First-principles data

## Ir$_4$NiSi$_2$ in R-3m, under biaxial strain of +4.5% in the (0001) plane
PET-OMAD-S (machine-learned potential) results
strain-induced change in total energy: 69.95 meV per atom
direction-averaged in-plane stress σ$_{ip}$ (positive for tension): 17.44 GPa

## HfV2WN4 in Pmm2
WC results
density of states within about 0.2 eV of the Fermi energy: 0.380 states/eV per atom